DFT results

| Compound | Space group | System | Theory | Remark | Result |
|---|---|---|---|---|---|
| interfacial N dangling bond backed by three Ga, with H added, in Si$_3$N$_4$ on the polar faces of GaN | - | depth 1.0 Å in the GaN, N-polar (000-1) face against Si$_3$N$_4$, interface 2 | HISS | one site in one model; a lower structure may be missing; not checked against measurements | energy of reaction for passivation, with the atomic chemical potential fixed by H$_2$ molecules and E$_F$ at the centre of the GaN band gap (negative if energy is released) -2.32 eV |
| Si-H bond scission in Si(SiH$_3$)(OH)$_2$-H by HF$_2$⁻ and NH$_4$⁺ in aqueous solution (model of silicon) | - | microsolvated by 3 additional H2O, c(preassociated etchant) = 1 mol/L, associative path | B3LYP-D4/C-PCM | this method missed its lab check | ΔG(lower → upper point) at T = 25 °C using the barrier-determining pair from ωB97M-V 70.3 kJ mol⁻¹ |
| Sb-decorated Mo(110)–bcc Ta(110) coincidence interface | - | 1 solute per 0.63 nm², 9:8 surface unit cell match, twist angle 19.5°, Ta strain 1.1% and 1.1% | r2SCAN | not checked against measurements; an idealized interface, with no sites tried inside the Ta; an atom of the conductor has entered the other material | solute binding energy at the most stable site relative to a substitutional site in bulk Mo, negative if bound -0.35 eV |
| monoclinic O$_2$Zr | P2$_1$/c, #14 | Hf$_{Zr}$–Mg$_{Zr}$ complex, charge -1, spin 1/2, about C1 symmetry, nucleus: Zr with 7 O at 2.05 to 2.26 Å, 4.73 Å from the atom with the most spin | HSE06 | this charge is never the stable one; the isotropic part is numerically unsure by about 3 MHz; the isotropic part lacks core polarization | ⁹¹Zr isotropic hyperfine coupling constant -1.19 MHz |